Calculated properties

Calculations on F4 Mn1 Rb1 [P2$_1$/c] with r2SCAN+U yield a computed E$_g$^dir of 2.12 eV.
Calculations on Ir2 Ni1 Se4 [C2/m] with DFT (r2SCAN) yield a maximum local magnetic moment of 1.16 μ_B, a magnetisation μ$_{0M}$ of 0.00 T, an absolute DOS spin polarization at E$_F$ of 0.00 % and an energy advantage of parallel spin alignment over the best alternative arrangement of -16 meV per magnetic atom.
With DFT (r2SCAN), we obtain for Al16 Pd7 Ti6 [Fm-3m] a net spin moment of 0.00 Bohr magnetons per atom.
Calculations on β-NaBH$_4$ [P4$_2$/nmc] with r2SCAN+rVV10 yield an atomic volume of 8.7 A^3/atom.